Computed values

hexagonal Pd3LiNa2 (P63/mmc, no. 194) by r2SCAN => mass density 5.91 g/cm³, decomposition energy (negative if stable) -22 meV per atom, cohesive energy 2.92 eV atom⁻¹, DOS(E_F) 0.25 per eV per atom
AsHBrCl7 (P-1) by r²SCAN+rVV10 => theoretical electronic band gap 1.60 eV
RbBiO2 (R-3m) by r2SCAN => mass density 7.28 g/cm³, decomposition energy (negative if stable) 138 meV per atom, cohesive energy 3.48 eV atom⁻¹
hexagonal Ni4LuB (P6/mmm, no. 191) by r2SCAN => mass density 9.85 g/cm³, decomposition energy (negative if stable) -21 meV per atom, cohesive energy 5.34 eV atom⁻¹, DOS(E_F) 0.38 per eV per atom